Computed values

Calculations on the band of the antisymmetric Hf-N stretch of N bonded to two C and Hf (mixed with the rock of CH3 bonded to N; symmetric N-C stretch of CH3 bonded to N; one mode per cell) at the reacting site after the step O-H* + HfCp(NMe2)3 → O-Hf(NMe2)3* + CpH on α-cristobalite SiO2(101) with 4.9 single silanols per nm² (1.6 nm² cell) with DFT (PBEsol) (remark: such values missed their lab check in r2SCAN+rVV10; the product may have lower forms) yield an ω_harm of 513 1/cm.